First-principles data

DFT-r2SCAN predicts that Rh2CuIn (space group Fm-3m) has a CIELAB lightness L* of 80, an a* (CIELAB colour) of -1, a b* coordinate in CIELAB colour space of 1 and a CIELAB chroma of 1.

DFT-r2SCAN predicts that ZnCo2Mo (space group Fm-3m, cubic) has an average volume of molybdenum atoms by Bader partitioning of 14.1 Å3, an average volume of cobalt atoms by Bader partitioning of 12.0 Å3 and an average volume of zinc atoms by Bader partitioning of 11.2 Å3.

r2SCAN+rVV10 gives LiTlTmCl5 (space group C2/c) an energy separation ΔE to the next valence band of 0.51 eV.

DFT-r2SCAN predicts that Ni4AuGa3 (space group P4/mmm) has a Re εr at 633 nm wavelength of -4.2 and a dielectric loss factor ε″ at 633 nm wavelength of 13.

DFT-r2SCAN predicts that Al3Ga5Ba2 (space group P-4m2, tetragonal) has a number of electrons in occupied 5p states per Ba atom of 5.9, a barycentre of the filled part of the Ba 5p band referenced to the Fermi energy of -13.66 eV, a number of electrons in occupied 4s states per Ga atom of 1.1, a barycentre of the filled part of the Ga 4s band referenced to the Fermi energy of -6.35 eV, a number of electrons in occupied 4p states per Ga atom of 2.3 and a barycentre of the filled part of the Ga 4p band referenced to the Fermi energy of -3.13 eV.

r2SCAN+rVV10 predicts that VCsH2Cl8 (space group C2/m, monoclinic) has a heat of formation of -1.25 eV per atom.

r2SCAN shifted to the HSE06 gap gives Cd2MgTeO6 (space group P21/c, monoclinic) a 589 nm refractive index for polarization 14° off the c-axis of 1.98, an index of refraction for b-polarized light (589 nm) of 1.98 and a n(589 nm) at 21° from the a axis of 1.99.

DFT-HSE06 gives MoTbO4F (space group P21/c, monoclinic) (remark: 4f levels left out) a calculated band-gap energy of 5.28 eV.

DFT-r2SCAN predicts that MoPd2Pt (space group I4/mmm) has a Mo-site Vzz of 3.02 ×10²¹ V/m², an EFG asymmetry parameter η at the Mo site of 0.00, a Mo quadrupolar coupling magnitude of 1.61 MHz, a highest-frequency Mo NQR line of 0.482 MHz, a Pd-site Vzz of 0.96 ×10²¹ V/m² and an EFG asymmetry parameter η at the Pd site of 0.00.

r2SCAN+rVV10 predicts that BePbK2Br6 (space group R3, rhombohedral) has a V/N of 35.6 Å3/atom.

r2SCAN+rVV10 predicts that C10H10BrNO3S (space group P-1, triclinic) has a heat of formation of -0.22 eV per atom.

r2SCAN+rVV10 gives stibnite Sb2S3 (space group Pnma) a number of electrons in occupied 5s states per Sb atom of 1.9, a barycentre of the filled part of the Sb 5s band referenced to the valence band edge Ev of -8.08 eV, a number of electrons in occupied 5p states per Sb atom of 2.4, a number of electrons in occupied 3p states per S atom of 4.6 and a barycentre of the filled part of the S 3p band referenced to the valence band edge Ev of -2.64 eV.

DFT-r2SCAN predicts that BaF (space group R-3m) has a plasma frequency ωp of 1.73 eV, a Fermi-surface rms average of vF of 2.33 ×10⁵ m/s, a ρλ of 43.8 ×10⁻¹⁶ Ω m², a minimum plasma energy ħω_p of 1.64 eV, a max. plasma freq. of 1.78 eV and a best-axis ρλ of 43.8 ×10⁻¹⁶ Ω m².

DFT-r2SCAN predicts that Li2Yb5O13B3 (space group P21/m, monoclinic) has a 300 K effective density of valence-band states NV of 5.5e+20 per cm³, a separation of the two highest valence bands in the VBM spin channel of 0.07 eV and an energy separation between the spin-up and spin-down valence-band maxima of 0.01 eV.

r2SCAN+rVV10 predicts that C12H8Br2O4S2 (space group C2/c, monoclinic) has a conduction-band effective mass along b of 1.5 mₑ and an effective mass of electrons at an angle of 2° to the normal of the (100) plane of 49 mₑ.

DFT-r2SCAN predicts that Ru2O2F3 (space group C2/c, monoclinic) has an O quadrupolar coupling magnitude of 7.33 MHz and a highest-frequency O NQR line of 2.19 MHz.

r2SCAN+rVV10 gives BaNaP (space group P-62m, hexagonal) a hydrostatic pressure coefficient of the energy gap of -32.7 meV/GPa, a calculated V(dE_g/dV) of 1.21 eV, a calculated logarithmic volume derivative of the minimum direct bandgap of 1.21 eV and a bulk modulus (K) of 37.0 GPa.

DFT-r2SCAN predicts that CuPd4Sr2Ge3 (space group P-4m2, tetragonal) has a bulk elastic modulus of 96 GPa.

DFT-r2SCAN gives Hf4Mg2CN (space group P-3m1, trigonal) a ρλ figure of merit along the worst transport axis of 50.3 ×10⁻¹⁶ Ω m².

DFT-r2SCAN gives Zr2NiRuSb2 (space group I-42d) a nearest-neighbour bond length d(Ni–Sb) of 2.68 Å, a nearest-neighbour bond length d(Zr–Ni) of 2.68 Å and a nearest-neighbour bond length d(Zr–Ru) of 2.70 Å.

DFT-r2SCAN gives ScVPt6 (space group P4/mmm) an average volume of scandium atoms by Bader partitioning of 9.1 Å3, an average volume of vanadium atoms by Bader partitioning of 9.2 Å3 and an average volume of platinum atoms by Bader partitioning of 17.3 Å3.

DFT-HSE06 gives Ce3CCl5 (space group C2/c, monoclinic) a max abs(m) in Ce atomic spheres of 0.94 μB.

DFT-HSE06 gives MnCe2Rb2Se6 (space group C2/m, monoclinic) a calculated band-gap energy of 1.41 eV.

DFT-r2SCAN gives ZnTiMg14 (space group P-6m2, hexagonal) an elastic constant C11 of 73.7 GPa, an elastic constant C12 of 36.6 GPa, an elastic constant C13 of 18.2 GPa, an elastic constant C33 of 98.5 GPa and an elastic constant C44 of 23.4 GPa.